Relaxed structures from a DFT study of Ti on Hf's site next to a vacancy of O in HfO2 (P21/c)

They can include metastable forms and reference structures, such as a clean host or a free molecule. Learned potentials proposed many of the starting structures, and made any amorphous part.

A periodic cell (Hf47O95Ti, charge +1, net moment 1 μB), relaxed in r2SCAN:
143
Lattice="-4.2421 10.3633 -5.2226 4.2421 10.3633 5.2226 11.0983 -5.1817 -5.2226" pbc="T T T"
Hf 7.737 7.528 -8.918
O 6.135 6.476 -7.964
O 6.671 4 -7.68
O 6.669 9.111 -7.72
O 8.47 6.78 -7.014
O 3.357 6.926 -7.017
O 8.471 1.838 -6.926
Hf 5.087 7.999 -6.751
Hf 5.114 2.837 -6.732
Hf -0.019 7.986 -6.748
Ti 7.166 5.522 -6.359
Hf 7.312 0.227 -6.293
Hf 2.199 5.401 -6.316
Hf 2.207 10.59 -6.319
Hf 7.304 10.575 -6.309
O 9.055 -0.827 -6.061
O 3.913 4.319 -6.036
O -1.223 9.452 -5.988
O 3.927 9.52 -6.043
O 9.017 9.478 -6.022
O 10.854 -3.86 -5.34
O 5.739 1.345 -5.332
O 10.897 1.304 -5.334
O 0.626 6.515 -5.329
O 5.73 6.525 -5.341
O 10.815 6.511 -5.322
O 0.626 11.694 -5.334
O 5.743 11.706 -5.341
O 10.843 11.703 -5.33
O 11.037 3.871 -5.219
O 6.239 3.865 -5.122
O 1.121 9.032 -5.12
O 6.234 9.028 -5.111
O 8.054 5.997 -4.525
O 8.047 0.852 -4.396
O 2.947 6.044 -4.42
O 2.939 11.234 -4.41
O 8.055 11.229 -4.414
O -2.157 11.254 -4.441
Hf 9.772 -0.227 -4.135
Hf 4.676 4.958 -4.142
Hf -0.447 10.157 -4.137
Hf 4.671 10.156 -4.137
Hf 9.774 10.154 -4.128
Hf 9.777 15.338 -4.118
Hf 9.759 5.062 -4.042
Hf 6.88 2.393 -3.719
Hf 11.968 2.366 -3.696
Hf 6.888 7.534 -3.726
Hf 1.805 7.564 -3.725
Hf 11.997 7.575 -3.691
Hf 1.764 12.739 -3.697
Hf 6.889 12.744 -3.693
Hf 11.975 12.785 -3.666
O 8.614 3.471 -3.485
O 8.596 -1.728 -3.437
O 3.481 3.464 -3.416
O 3.502 8.637 -3.432
O 8.61 8.619 -3.435
O -1.652 13.808 -3.386
O 3.474 13.832 -3.414
O 8.62 13.813 -3.422
O -1.678 8.754 -3.274
O 5.307 1.261 -2.727
O 10.408 1.261 -2.734
O 0.186 6.445 -2.725
O 5.312 6.438 -2.728
O 10.422 6.453 -2.696
O 0.183 11.615 -2.715
O 5.304 11.625 -2.725
O 10.452 11.641 -2.716
O 5.295 16.802 -2.724
O 5.789 -1.251 -2.502
O 0.684 3.938 -2.506
O 5.8 3.923 -2.5
O 10.919 3.941 -2.506
O 0.718 9.094 -2.518
O 5.806 9.1 -2.502
O 10.904 9.119 -2.49
O 0.664 14.284 -2.479
O 5.795 14.29 -2.503
O 7.646 6.866 -1.852
O 2.512 1.703 -1.819
O 12.713 1.723 -1.822
O 7.616 1.75 -1.808
O 2.501 6.891 -1.811
O 12.725 6.927 -1.788
O 2.492 12.085 -1.792
O 7.626 12.089 -1.802
O 2.502 17.257 -1.808
Hf -0.789 7.849 -1.605
Hf -0.88 2.807 -1.523
Hf 4.234 2.794 -1.531
Hf 9.339 2.808 -1.532
Hf 4.229 7.985 -1.523
Hf 9.329 8.005 -1.514
Hf -0.92 13.159 -1.511
Hf 4.223 13.175 -1.526
Hf 1.326 0.216 -1.09
Hf 1.37 5.361 -1.07
Hf 6.438 5.397 -1.092
Hf 11.568 5.402 -1.062
Hf 1.312 10.59 -1.1
Hf 6.438 10.589 -1.096
Hf 1.312 15.775 -1.077
O 3.054 4.283 -0.78
O 8.171 4.32 -0.824
O 13.279 4.318 -0.805
O 3.002 9.47 -0.803
O 8.148 9.486 -0.805
O 3.03 14.68 -0.796
O 4.862 6.509 -0.112
O 9.982 6.531 -0.107
O 4.85 11.692 -0.118
O 0.249 3.822 0.113
O 5.367 3.845 0.121
O 10.478 3.852 0.11
O 5.339 9.028 0.109
O 10.476 9.048 0.112
O 0.242 14.211 0.121
O 5.353 14.206 0.102
O 0.247 19.391 0.13
O 2.074 6.041 0.827
O 12.285 6.041 0.827
O 7.189 6.067 0.791
O 2.019 11.202 0.814
O 7.177 11.236 0.798
O 2.075 16.465 0.847
Hf 3.791 4.949 1.112
Hf 8.902 4.969 1.083
Hf 3.774 10.145 1.085
Hf 8.898 10.156 1.092
Hf 3.784 15.319 1.067
Hf 6.001 7.554 1.523
Hf 11.109 7.563 1.526
Hf 6.007 12.735 1.517
O 2.57 8.647 1.79
O 7.708 8.659 1.816
O 2.617 13.814 1.79
O 4.427 6.437 2.504
O 4.425 11.625 2.492
O 4.896 9.105 2.723
Hf 3.34 7.989 3.7

A periodic cell (Hf47O95Ti, net moment 2 μB), relaxed in r2SCAN:
143
Lattice="-4.2421 10.3633 -5.2226 4.2421 10.3633 5.2226 11.0983 -5.1817 -5.2226" pbc="T T T"
Hf 7.746 7.524 -8.9
O 6.147 6.464 -7.953
O 6.673 3.95 -7.72
O 6.671 9.112 -7.718
O 8.503 6.849 -7.049
O 3.359 6.921 -7.01
O 8.471 1.807 -6.945
Hf 5.121 2.844 -6.737
Hf -0.019 7.986 -6.747
Hf 5.117 7.961 -6.739
Hf 7.31 0.22 -6.299
Hf 2.198 5.4 -6.308
Ti 7.262 5.441 -6.285
Hf 2.215 10.581 -6.315
Hf 7.307 10.576 -6.311
O 9.048 -0.843 -6.052
O 3.907 4.319 -6.034
O -1.21 9.467 -6.008
O 3.934 9.504 -6.042
O 9.033 9.504 -6.034
O 10.854 -3.86 -5.338
O 5.738 1.331 -5.337
O 10.876 1.311 -5.33
O 0.618 6.517 -5.326
O 5.695 6.53 -5.293
O 10.827 6.507 -5.332
O 0.632 11.695 -5.339
O 5.741 11.704 -5.34
O 10.843 11.706 -5.329
O 6.218 3.835 -5.106
O 1.121 9.028 -5.113
O 6.246 9.032 -5.112
O 8.03 5.984 -4.467
O 8.042 0.842 -4.395
O 2.926 6.034 -4.404
O -2.157 11.242 -4.443
O 2.941 11.227 -4.409
O 8.051 11.226 -4.408
Hf 9.771 -0.235 -4.129
Hf 4.681 4.966 -4.148
Hf 9.76 5.025 -4.08
Hf 4.67 10.146 -4.142
Hf 9.773 10.147 -4.13
Hf -0.449 10.155 -4.137
Hf 9.788 15.339 -4.104
Hf 6.876 2.381 -3.719
Hf 11.971 2.37 -3.698
Hf 6.873 7.53 -3.725
Hf 1.787 7.558 -3.71
Hf 11.99 7.568 -3.696
Hf 1.764 12.741 -3.701
Hf 6.888 12.742 -3.691
Hf 11.968 12.779 -3.67
O 8.62 3.448 -3.479
O 8.601 -1.738 -3.431
O 3.483 3.456 -3.42
O 3.494 8.633 -3.428
O 8.61 8.611 -3.444
O -1.635 13.82 -3.418
O 3.482 13.825 -3.421
O 8.602 13.824 -3.419
O -1.661 8.716 -3.318
O 5.307 1.256 -2.729
O 10.411 1.257 -2.73
O 5.302 6.434 -2.707
O 10.416 6.444 -2.712
O 0.17 6.455 -2.712
O 0.197 11.617 -2.727
O 5.304 11.621 -2.725
O 10.439 11.624 -2.718
O 5.296 16.8 -2.723
O 5.791 -1.254 -2.499
O 0.681 3.939 -2.503
O 5.803 3.923 -2.498
O 10.917 3.935 -2.501
O 0.702 9.103 -2.504
O 5.801 9.101 -2.504
O 10.905 9.11 -2.491
O 0.679 14.29 -2.493
O 5.793 14.291 -2.499
O 2.508 1.714 -1.813
O 7.616 1.744 -1.802
O 12.714 1.733 -1.81
O 2.493 6.904 -1.799
O 7.629 6.883 -1.83
O 12.724 6.92 -1.79
O 2.498 12.089 -1.795
O 7.625 12.092 -1.798
O 2.499 17.261 -1.803
Hf -0.825 7.902 -1.564
Hf -0.882 2.806 -1.518
Hf 4.232 2.801 -1.533
Hf 9.34 2.806 -1.53
Hf 4.227 7.986 -1.522
Hf 9.329 7.994 -1.521
Hf -0.931 13.155 -1.531
Hf 4.224 13.175 -1.524
Hf 1.325 0.217 -1.09
Hf 1.351 5.372 -1.07
Hf 6.437 5.397 -1.09
Hf 11.567 5.398 -1.067
Hf 1.318 10.593 -1.098
Hf 6.443 10.589 -1.098
Hf 1.31 15.767 -1.076
O 3.057 4.305 -0.798
O 8.171 4.321 -0.826
O 13.281 4.32 -0.804
O 3.019 9.484 -0.807
O 8.155 9.491 -0.813
O 3.036 14.682 -0.8
O 4.865 6.515 -0.106
O 9.981 6.523 -0.11
O 4.858 11.694 -0.118
O 0.055 9.031 0.05
O 0.247 3.83 0.113
O 5.366 3.846 0.115
O 10.475 3.848 0.112
O 5.347 9.028 0.109
O 10.474 9.035 0.113
O 0.245 14.211 0.123
O 5.35 14.207 0.108
O 0.253 19.394 0.115
O 2.069 6.045 0.825
O 12.284 6.037 0.828
O 7.184 6.056 0.801
O 2.035 11.212 0.813
O 7.175 11.227 0.803
O 2.067 16.443 0.841
Hf 3.794 4.957 1.104
Hf 8.905 4.967 1.084
Hf 3.78 10.146 1.084
Hf 8.902 10.151 1.088
Hf 3.777 15.326 1.078
Hf 6.001 7.554 1.525
Hf 11.119 7.558 1.53
Hf 6.01 12.738 1.518
O 2.584 8.646 1.791
O 7.716 8.647 1.807
O 2.615 13.812 1.795
O 4.426 6.44 2.506
O 4.427 11.625 2.494
O 4.906 9.107 2.718
Hf 3.342 7.993 3.702
